Sb substituting for the C atom at a dangling-bond site (three Si back bonds) near the interface between SiO2 and the polar faces of 4H-SiC, depth 1.0 Å in the 4H-SiC, SiO2 on C-face (000-1), interface 2 by TASK (remark: one site in one model; one charge is only metastable; its depth differs with its charge; the same calculation in HSE06 missed its lab check) -> ε(+2/+1) − E_VBM, 4H-SiC -0.33 eV